Simulation summary

formula; case; functional; remark; result
elementary step CHC(C)CH* + * → CHCC* + CH* on Mo(111); -; harmonic transition-state theory on r2SCAN+rVV10//rev-vdW-DF2; "the same calculation in rev-vdW-DF2 missed its lab check on barriers; the barrier may be too low, as DFT didn't follow the whole path"; "200 °C forward rate constant, log10(k/s⁻¹) 5.5; 300 °C forward rate constant, log10(k/s⁻¹) 6.9; 400 °C forward rate constant, log10(k/s⁻¹) 7.9; log10 of the reverse rate constant in s⁻¹ at 300 °C, per site at unit coverages 2.9"
reaction Ru(Me-amd)2* + O* → Ru(Me-amd)* + CH3NC(CH3)(O)NCH3* on Ru(10-15); Me-amd: N,N'-dimethylacetamidinate; harmonic transition-state theory on optB88-vdW//rev-vdW-DF2; "the same calculation in rev-vdW-DF2 missed its lab check on barriers; the saddle is only one stage's, and another may be higher; the barrier may be too low, as DFT didn't follow the whole path; the barrier may be far too high, as the path may not begin at the reactant's lowest pose; DFT didn't follow the whole path"; "common logarithm of the rate constant of the forward reaction in s⁻¹ per site, at 200 °C and unit coverages -10.0; common logarithm of the rate constant of the forward reaction in s⁻¹ per site, at 300 °C and unit coverages -6.1; common logarithm of the rate constant of the forward reaction in s⁻¹ per site, at 400 °C and unit coverages -3.4; log10 of the reverse rate constant in s⁻¹ at 300 °C, per site at unit coverages 4.1"